We ran r2SCAN on V<sub>2</sub>Ru<sub>3</sub>Zn (No. 123) (-1.6% strain applied along the [001] axis) and found that its strain averaged over the two transverse directions is 0.467 %.
We ran r2SCAN on AgGaSe<sub>2</sub> (No. 115) (+0.8% strain applied along the [110] axis) and found that its strain averaged over the two transverse directions is -0.328 %.
When Ca<sub>2</sub>Rh<sub>3</sub>Ni (No. 166) (+1% strain applied along the [1-100] axis) is calculated with r2SCAN, the strain averaged over the two transverse directions is -0.317 %.
We ran HSE06 on InGa<sub>4</sub>P<sub>3</sub>As<sub>2</sub> (No. 160) (+0.5% strain applied along the [11-20] axis) and found that its strain averaged over the two transverse directions is -0.114 %.
When InGa<sub>4</sub>As<sub>2</sub>Sb<sub>3</sub> (No. 160) (+1.5% strain applied along the [0001] axis) is calculated with r2SCAN, the strain averaged over the two transverse directions is -0.276 %.
We ran PBEsol on Ga5Al2SbAs6 (R3m) (+2% uniaxial strain along [11-20]) and found that its strain averaged over the two transverse directions is -0.494 %.
When InBN<sub>2</sub> (No. 115) (+1.5% strain applied along the [001] axis) is calculated with r2SCAN, the strain averaged over the two transverse directions is -0.469 %.
We ran r2SCAN on zircon LuVO<sub>4</sub> (+1% strain applied along the [110] axis) and found that its strain averaged over the two transverse directions is -0.395 %.
We ran r2SCAN on Ti<sub>3</sub>C<sub>2</sub>N (No. 164) (+1.6% strain applied along the [1-100] axis) and found that its strain averaged over the two transverse directions is -0.295 %.
When VFeSb (No. 194) (-1.5% strain applied along the [1-100] axis) is calculated with PBEsol, the strain averaged over the two transverse directions is 0.563 %.
When TaP (No. 109) (-1.6% strain applied along the [110] axis) is calculated with r2SCAN, the strain averaged over the two transverse directions is 0.408 %.
We ran r2SCAN on Mg<sub>2</sub>ZnO<sub>3</sub> (No. 139) (-1.6% strain applied along the [001] axis) and found that its strain averaged over the two transverse directions is 0.480 %.
When Zr2N2S (P-3m1) (-0.8% uniaxial strain along [0001]) is calculated with r2SCAN, the strain averaged over the two transverse directions is 0.192 %.
When InGaBP<sub>3</sub> (No. 156) (-3% strain applied along the [0001] axis) is calculated with PBEsol, the strain averaged over the two transverse directions is 0.829 %.
We ran r2SCAN on InAl<sub>3</sub>P<sub>2</sub>As<sub>2</sub> (No. 115) (+1% strain applied along the [110] axis) and found that its strain averaged over the two transverse directions is -0.329 %.
We ran r2SCAN on Ga<sub>3</sub>Al<sub>2</sub>AsSb<sub>4</sub> (No. 160) (-1.6% strain applied along the [0001] axis) and found that its strain averaged over the two transverse directions is 0.336 %.
When Ta2CoAl3 (R-3m) (-0.5% uniaxial strain along [11-20]) is calculated with r2SCAN, the strain averaged over the two transverse directions is 0.113 %.
We ran r2SCAN on ZnIn<sub>2</sub>SnO<sub>6</sub> (No. 146) (-2.4% strain applied along the [0001] axis) and found that its strain averaged over the two transverse directions is 0.575 %.
We ran r2SCAN on Fe<sub>4</sub>Al<sub>3</sub> (No. 139) (+3% strain applied along the [001] axis) and found that its strain averaged over the two transverse directions is -1.000 %.
When SnGe (No. 187) (-3% strain applied along the [0001] axis) is calculated with r2SCAN, the strain averaged over the two transverse directions is 0.486 %.
We ran r2SCAN on InAlPAs (P3m1) (-4.5% uniaxial strain along [1-100]) and found that its strain averaged over the two transverse directions is 1.195 %.
We ran HSE06 on Cd<sub>5</sub>Se<sub>3</sub>Te<sub>2</sub> (No. 160) (-1.5% strain applied along the [0001] axis) and found that its strain averaged over the two transverse directions is 0.441 %.
When Nb<sub>4</sub>Ni<sub>4</sub>SiGe<sub>3</sub> (No. 107) (-0.75% strain applied along the [110] axis) is calculated with r2SCAN, the strain averaged over the two transverse directions is 0.262 %.
We ran r2SCAN on GaAl3SbAs3 (R3m) (-3.6% uniaxial strain along [1-100]) and found that its strain averaged over the two transverse directions is 0.895 %.